Simulation summary

Compound	System	Functional	Remark	Result
an extra O atom in amorphous Cu50Ta50	in one cell, at the highest saddle of the easiest endless path, with nearby atoms Ta 1.98, Cu 2.02, Ta 2.06, Ta 2.18, Ta 2.46 Å away, without zero-point energy	RPBE on rescaled r2SCAN geometries	not checked against measurements; for H in metallic glasses such barriers are mostly above the measured ones; a learned potential made the glass	permeation activation energy EP per atom relative to O2 gas in its triplet state -1.55 eV
added fluorine atom in amorphous Ta50Si20N30	in one cell, at the highest saddle of the easiest endless path, with nearby atoms Ta 2.11, Ta 2.17, N 2.31, N 2.37, Ta 2.40, Ta 2.48, Ta 2.65 Å away, without zero-point energy	r²SCAN	not checked against measurements; for H in metallic glasses such barriers are mostly above the measured ones; a learned potential made the glass	permeation activation energy EP per atom with respect to F2 gas -1.31 eV
an extra O atom in amorphous Ru50Zr50	in one cell, at the highest saddle of the easiest endless path, with nearby atoms Zr 2.07, Ru 2.11, Zr 2.19, Ru 2.34 Å away, without zero-point energy	PBEsol on rescaled r2SCAN geometries	not checked against measurements; for H in metallic glasses such barriers are mostly above the measured ones; a learned potential made the glass	permeation activation energy EP per atom relative to O2 gas in its triplet state -2.69 eV; diffusion barrier 1.95 eV
added carbon atom in amorphous W64B20N16	in one cell, at the highest saddle of the easiest endless path, with nearby atoms B 1.57, B 1.66, W 2.07, W 2.09, W 2.18 Å away, without zero-point energy	PBEsol on rescaled r2SCAN geometries	not checked against measurements; a cell of the glass isn't fully settled; the settled glass's own saddles weren't calculated, which makes the barrier unsure; an unconverged hop may be higher; for H in metallic glasses such barriers are mostly above the measured ones; a learned potential made the glass	apparent activation energy of permeation per atom, diamond reference 2.11 eV; diffusion barrier 2.43 eV
added oxygen atom in amorphous W2N	ZPE-uncorrected, 1.96, 2.03 and 2.05 Å from nearby tungsten atoms, at the highest TS of one cell's lowest-barrier percolating path	RPBE on rescaled r2SCAN geometries	not checked against measurements; a cell of the glass isn't fully settled; the settled glass's own saddles weren't calculated, which makes the barrier unsure; one hop may have a higher saddle; for H in metallic glasses such barriers are mostly above the measured ones; a learned potential made the glass	permeation activation energy EP per atom relative to O2 gas in its triplet state -0.37 eV
an extra H atom in amorphous Ru80P20	in one cell, at the highest saddle of the easiest endless path, with nearby atoms Ru 1.69, Ru 1.71, Ru 1.75 Å away, without zero-point energy	PBEsol on rescaled r2SCAN geometries	the same calculation in r2SCAN missed its lab check on diffusion barriers; for H in metallic glasses such barriers are mostly above the measured ones; a learned potential made the glass	permeation activation energy EP per atom with respect to H2 gas 0.56 eV; diffusion barrier 0.71 eV
an extra He atom in amorphous TiN	in one cell, at the highest saddle of the easiest endless path, with nearby atoms Ti 1.86, Ti 1.91, Ti 2.22, Ti 2.27 Å away, without zero-point energy	PBEsol on rescaled r2SCAN geometries	not checked against measurements; for H in metallic glasses such barriers are mostly above the measured ones; a learned potential made the glass	activation energy for helium permeation per atom, relative to the gas 3.10 eV; diffusion barrier 1.98 eV
added bromine atom in amorphous Ti35Si22N43	zero-point energy omitted, average of the model structures	RPBE on rescaled r2SCAN geometries	not checked against measurements; a saddle's energy may be too low, if the glass itself settled; leaves out a cell with no converged saddle; for H in metallic glasses such barriers are mostly above the measured ones; a learned potential made the glass	permeation activation energy EP per atom with respect to Br2 gas 4.80 eV
added carbon atom in amorphous Ta50N32O18	in one cell, highest saddle point of the easiest endless diffusion path, with Ta neighbours at 2.02, 2.03, 2.16 and 2.20 Å, ZPE neglected	PBEsol on rescaled r2SCAN geometries	not checked against measurements; a cell of the glass isn't fully settled; the settled glass's own saddles weren't calculated, which makes the barrier unsure; for H in metallic glasses such barriers are mostly above the measured ones; a learned potential made the glass	apparent activation energy of permeation per atom, diamond reference 2.16 eV
an extra O atom in amorphous ZrB2	in one cell, at the highest saddle of the easiest endless path, with nearby atoms B 1.42, Zr 2.08, Zr 2.09, Zr 2.65 Å away, without zero-point energy	RPBE on rescaled r2SCAN geometries	not checked against measurements; a cell of the glass isn't fully settled; the settled glass's own saddles weren't calculated, which makes the barrier unsure; for H in metallic glasses such barriers are mostly above the measured ones; a learned potential made the glass	permeation activation energy EP per atom relative to O2 gas in its triplet state -0.56 eV; diffusion barrier 2.71 eV
added fluorine atom in amorphous W36Si14N50	in one cell, at the highest saddle of the easiest endless path, with nearby atoms W 2.11, N 2.20, N 2.25, W 2.29, N 2.30, W 2.48 Å away, without zero-point energy	r²SCAN	not checked against measurements; an unconverged hop may be higher; for H in metallic glasses such barriers are mostly above the measured ones; a learned potential made the glass	permeation activation energy EP per atom with respect to F2 gas -0.53 eV
added chlorine atom in amorphous W4N	zero-point energy omitted, average of the model structures	RPBE on rescaled r2SCAN geometries	not checked against measurements; an unconverged hop may be higher; for H in metallic glasses such barriers are mostly above the measured ones; a learned potential made the glass	permeation activation energy EP per atom with respect to Cl2 gas 4.20 eV
added boron atom in amorphous W2N	in one cell, highest saddle point of the easiest endless diffusion path, with W neighbours at 1.99, 2.09, 2.16 and 2.21 Å, ZPE neglected	r²SCAN	not checked against measurements; for H in metallic glasses such barriers are mostly above the measured ones; a learned potential made the glass	Q_perm per atom, from α-rhombohedral B 2.03 eV